compound  symmetry  system  method  remark  result
PtBa2H6  Cmce, no. 64  -  r2SCAN meta-GGA  -  shear elastic modulus 22 GPa; Young's modulus E 56 GPa
V4Ag3O12  P1, no. 1  -  r2SCANh  -  r2SCANh band gap 0.63 eV; difference between the direct and fundamental band gaps (r2SCANh) 0.00 eV
TeO3  R-3c  -  r2SCAN meta-GGA  -  shear elastic modulus 116 GPa; Young's modulus E 259 GPa
BaZnC2O6(01-12) surface  R-3, no. 148  -  r2SCAN+rVV10  -  γ_surf 0.66 J/m^2
Ta2MgN3(11-20) surface  P63/mcm, no. 193  -  r2SCAN meta-GGA  -  work function 3.46 eV
K3Cu3P2  R-3m  (0001) surface  r2SCAN meta-GGA  -  γ_surf 0.30 J/m^2
WTl2Cl6  I4/mmm, no. 139  -  r2SCAN meta-GGA  the magnetic order is undecided  largest atomic magnetic moment 1.16 μB; saturation magnetization 0.00 T
In2GeS  I-42d, no. 122  -  HSE06 hybrid DFT  -  heat of formation -0.29 eV per atom
Pr2Mn2Co15  R-3m  -  r2SCAN meta-GGA  -  shear elastic modulus 53 GPa; Young's modulus E 141 GPa
ordered CdSe0.75S0.25  Pmn21, no. 31  -  HSE06 hybrid DFT  -  theoretical minimum direct energy gap 1.72 eV; bandgap calculated with spin–orbit coupling (SOC) 1.62 eV
VZn2O4  P4122, no. 91  double counting: following, bands: pbesol, kelvin: 600  PBEsol+DMFT at 600 K, paramagnetic  -  paramagnetic bandgap Eg calculated with DMFT 0.4 eV; max. long-lived local moment mz (DMFT, PM phase) 0.98 μB; max. local √⟨m_z²⟩ (DMFT) 1.52 μB
AlSm4S2  Cmcm, no. 63  -  r2SCAN+rVV10  4f moments left out; the magnetic order is undecided  largest atomic magnetic moment 0.08 μB; saturation magnetization 0.05 T; modulus of the electron spin polarization P(EF) 12 %
AuInSe2  R-3m  -  r2SCAN meta-GGA  -  heat of formation -0.42 eV per atom
SrGe6N8  Imm2  -  r2SCAN meta-GGA  -  B0 119 GPa
SnTi2CaO6  Amm2, no. 38  -  HSE06 hybrid DFT  -  magnetic moment per atom 0.00 Bohr magnetons per atom
Mg2SnGeN4  Pmn21  -  AFQMC on cohesion (with the RPA's size correction)  -  atomisation energy per atom calculated with AFQMC 4.371 eV per atom; relative correlation contribution to the cohesive energy 48 %
Sn2Bi2S5  P-3m1, no. 164  -  HSE06 hybrid DFT  -  theoretical minimum direct energy gap 0.80 eV; bandgap calculated with spin–orbit coupling (SOC) 0.31 eV
VTi4Ge3(10-10) surface  P-31m, no. 162  -  r2SCAN meta-GGA  -  work function 4.76 eV
V4LiO10  P1, no. 1  -  r2SCAN+U  -  shear elastic modulus 20 GPa; Young's modulus E 48 GPa
BaLiBO3  P21/c, no. 14  -  HSE06 hybrid DFT  -  theoretical minimum direct energy gap 6.15 eV; bandgap calculated with spin–orbit coupling (SOC) 6.16 eV
LiAl5S8  P-42m  -  r2SCAN meta-GGA  -  magnetic moment per atom 0.00 Bohr magnetons per atom
Au3Cs3As2  R-3m, no. 166  -  r2SCAN meta-GGA  -  heat of formation -0.61 eV per atom
K2CaBr4  Pbam  -  diffusion Monte Carlo on cohesion (with LDA's fixed nodes)  -  diffusion Monte Carlo cohesive energy 3.53 eV per atom
InCu2Se2S(010) surface  Cmc21, no. 36  -  r2SCAN meta-GGA  -  work function 5.55 eV